{"formula": "amorphous SiO2 surface with an OH density of 4.1 nm⁻²", "case": "reaction O-H* + Ru(PhEt)(Et-chd) → O-Ru(PhEt)(Et-chd·H)* (Ru(PhEt)(Et-chd) = (1-ethyl-1,4-cyclohexadiene)(ethylbenzene)ruthenium) at a full inhibitor layer of acetic acid (bound by AcOH + OH* → C2H3O2* + H2O; 3.4 per nm²), 1.45 nm² cell", "xc": "r2SCAN+rVV10", "remark": "not checked against measurements; a spectator ligand has slipped on or left its metal; an unconfirmed saddle; one patch of a glass that a learned potential made; the slab has a lower form", "saddle-point energy relative to the isolated reactants [eV]": 1.91, "reaction barrier from the adsorbed state [eV]": 2.73, "ΔETS = ETS(with inhibitor) − ETS(without inhibitor), best site on each surface [eV]": 2.71}
{"formula": "amorphous Al2O3 surface with an OH density of 7.2 nm⁻²", "case": "reaction O-H* + AlMe2(OiPr) → O-AlMe(OiPr)* + CH4 (AlMe2(OiPr) = isopropoxodimethylaluminium) at a full inhibitor layer of acetylacetone (enol) (bound by Hacac + OH* → C5H7O2* + H2O; 3.6 per nm²), less one molecule per cell,, 1.11 nm² cell", "xc": "r2SCAN+rVV10", "remark": "not checked against measurements; one patch of a glass that a learned potential made; the slab has a lower form", "saddle-point energy relative to the isolated reactants [eV]": -0.50, "reaction barrier from the adsorbed state [eV]": 0.98, "ΔETS = ETS(with inhibitor) − ETS(without inhibitor), best site on each surface [eV]": 1.40, "energy of the adsorbed products relative to the separated reactants [eV]": -1.60, "reaction energy between isolated reactants and isolated products [eV]": -1.54}
{"formula": "amorphous Si3N4 surface with 4.3 NH2 nm⁻² and 4.3 NH nm⁻²", "case": "reaction [C2H3O2]* + Ru(chd)(CO)3 → [C2H3O2]Ru(chd)(CO)2* + CO (Ru(chd)(CO)3 = tricarbonyl(1,3-cyclohexadiene)ruthenium) at a full inhibitor layer of acetic acid (bound by AcOH + NH2* → C2H3O2* + NH3; 4.3 per nm²), less one molecule per cell,, 1.16 nm² cell", "xc": "HSE06-D3(BJ)//r2SCAN+rVV10", "remark": "not checked against measurements; from a constrained structure, not a true saddle; its edge-sharing tetrahedra may be unusually reactive; one patch of a glass that a learned potential made; the slab has a lower form", "saddle-point energy relative to the isolated reactants [eV]": 1.20, "reaction barrier from the adsorbed state [eV]": 1.95}
{"formula": "Ru(0001) (clean surface)", "case": "reaction AlEt3 → AlEt2* + Et* (AlEt3 = triethylaluminium) at a full inhibitor layer of aniline (bound by aniline → C6H6N* + ½ H2; 1.9 per nm²), less one molecule per cell,, 1.57 nm² cell", "xc": "rev-vdW-DF2//r2SCAN+rVV10", "remark": "not checked against measurements; an unconfirmed saddle", "saddle-point energy relative to the isolated reactants [eV]": -2.36}
{"formula": "amorphous HfO2 surface with an OH density of 6.7 nm⁻²", "case": "reaction Hf(NMe2)4 → HfC8H24N4(H)* (in which the surface's O-H bond parts, with what it took from the surface in brackets; Hf(NMe2)4 = tetrakis(dimethylamido)hafnium) at a full inhibitor layer of CF3COOH (bound by CF3COOH + OH* → C2O2F3* + H2O; 4.2 per nm²), less one molecule per cell,, 1.19 nm² cell", "xc": "optB88-vdW//r2SCAN+rVV10", "remark": "not checked against measurements; from a constrained structure, not a true saddle; one patch of a glass that a learned potential made", "saddle-point energy relative to the isolated reactants [eV]": -1.07, "reaction barrier from the adsorbed state [eV]": 0.13, "ΔETS = ETS(with inhibitor) − ETS(without inhibitor), best site on each surface [eV]": 1.21}
{"formula": "W(110) (clean surface)", "case": "reaction MoOF4 → MoF4* + O* at a full inhibitor layer of acetic acid (bound by AcOH → C2H3O2* + ½ H2; 7.4 per nm²), less one molecule per cell,, 1.48 nm² cell", "xc": "r2SCAN+rVV10", "remark": "not checked against measurements; the inhibitors move aside, over an unknown barrier", "saddle-point energy relative to the isolated reactants [eV]": -2.10, "reaction barrier from the adsorbed state [eV]": 0.03, "ΔETS = ETS(with inhibitor) − ETS(without inhibitor), best site on each surface [eV]": 2.17, "energy of the adsorbed products relative to the separated reactants [eV]": -2.54}